In4As3Te [I-42m] by r2SCAN+rVV10, for the best-conducting or the mean polarisation → lowest plasmon energy ħω_p (highest-conductivity or averaged polarization) 1.23 eV
cubic GaN by DFT-HSE06 → HSE06 BTE lattice thermal conductivity κL in the best-conducting direction at 300 K 226.27 W m⁻¹ K⁻¹, increase in lattice thermal conductivity on isotopic purification at 300 K (HSE06) 43.93 %
In6S7 [P21/m, no. 11] by DFT-r2SCAN → bulk modulus B0 44 GPa
9R Li [R-3m] by DFT-r2SCAN → magnetic moment per atom 0.00 μB per atom
ZnIn2GeP4 [I-42m, no. 121] by r2SCAN+rVV10 → κL along a at 300 K (BTE, r2SCAN) 29.44 W m⁻¹ K⁻¹, κ_lat,b (300 K, BTE, r2SCAN) 29.44 W m⁻¹ K⁻¹, phonon thermal conductivity along the c axis at 300 K from r2SCAN Boltzmann transport calculations 28.17 W m⁻¹ K⁻¹, Λ50 at 300 K (phonon BTE, r2SCAN) 341.4 nm, directionally averaged lattice thermal conductivity κl at 300 K for a monoisotopic composition (Peierls–Boltzmann equation, r2SCAN) 29.98 W m⁻¹ K⁻¹, four-phonon scattering fraction for heat-carrying modes at 300 K from the Boltzmann transport equation with r2SCAN 14.8 %
TiV5C6 [C2/m] by DFT-r2SCAN → modulus of rigidity 221 GPa, E 535 GPa
Sm2InGe2 [P4/mbm] by r2SCAN+rVV10 → formation energy from the elements -0.87 eV atom⁻¹
Ba2GaSn3 [Cm] by DFT-r2SCAN → magnetic moment per atom 0.00 μB per atom
A15 Mo3Ge by DFT-r2SCAN → magnetic moment per atom 0.00 μB per atom
Sr2Pd3In [R-3m, no. 166], (11-23) surface plane by DFT-r2SCAN → work function Φ 2.89 eV
SiNCl [Pca21, no. 29] by HSE06 with spin-orbit coupling → difference between the minimum direct gap and the fundamental gap (HSE06+SOC) 0.00 eV, overall single-axis fraction of the VBM spin texture (HSE06) 100 %, ΔE_valley (VBM, HSE06) 0.000 meV, Rashba contribution to the spin texture at the conduction band edge (HSE06) 0.00 %, Rashba character of the spin texture around the valence band maximum in HSE06 50 %
Sr3Fe2O5 [Immm, no. 71] by r2SCAN+U → bulk modulus B0 108 GPa
Li3Cu2Al3 [R3m] by DFT-r2SCAN → volume 13.3 A^3/atom
ordered Mg0.5Cd0.5Te0.75Se0.25 [Cm, no. 8] by r2SCAN+rVV10 → formation energy from the elements -0.85 eV atom⁻¹
La3Co2TlSn6 [Cmmm] by r2SCAN+rVV10, from the optical spectrum → intraband plasma energy ħω_p 2.95 eV
K2ZnTe2 [Ibam, no. 72] by G0W0@r2SCAN (with r2SCAN's spin-orbit coupling added) → smallest direct bandgap in single-shot GW (G₀W₀) with spin–orbit effects 3.52 eV, theoretical G₀W₀+SOC gap difference Eg(direct) − Eg(fundamental) 0.14 eV